Computed values

At the TPSS level, HfZrMoAu (P4mm, No. 99) (with the lattice vectors of HfZrMoRh) shows a near-Fermi-level density of states (DOS, window half-width ≈ 0.2 eV) of 0.748 states/eV per atom and a mean Fermi velocity ⟨v_F⟩ of 4.273 10⁵ m/s.